DFT results

CdZnTe2, (110) film, about 9 Å thick / revPBE / conduction band minimum below the vacuum level: 3.41 eV
Ga2SeS [R3m], sheet, 2 layers / LDA (remark: doubtful) / conduction band minimum below the vacuum level: 4.64 eV